Computed values

According to r2SCAN, tetragonal Zr8Al [I4/mmm, No. 139] has a density ρ of 6.25 g/cc, an energy relative to the most stable decomposition products of 47 meV per atom, an energy of cohesion of 5.55 eV/atom and an electronic density of states at the Fermi level N(E_F) of 0.92 per eV per atom. At the r2SCAN+rVV10 level, NaSnN [P63mc] shows a density ρ of 5.01 g/cc, an energy relative to the most stable decomposition products of -18 meV per atom and an energy of cohesion of 3.36 eV/atom. At the r2SCAN level, LuMn2O5 [Pbam] shows a density ρ of 7.17 g/cc, an energy relative to the most stable decomposition products of -40 meV per atom and an energy of cohesion of 5.83 eV/atom. As measured, it has a density of 7.05 g/cm³ (X-ray). At the r2SCAN level, cubic PdAl2 [Fm-3m, No. 225] shows a density ρ of 5.19 g/cc, an energy relative to the most stable decomposition products of 38 meV per atom, an energy of cohesion of 4.40 eV/atom and an electronic density of states at the Fermi level N(E_F) of 0.37 per eV per atom.